Compound  Space group  Theory  Average electron effective mass [mₑ]
ordered Mg₀.₅Cd₀.₅SnP₂  I4̄, #82  HISS  0.15
PbCdSn₂Se₄  C2/m, #12  HISS+SOC  0.23
Y₃AlAs₄  R3m, #160  DFT (r2SCAN)  0.17
Sr4SnGeO8  C2/m  DFT (r2SCAN)  0.38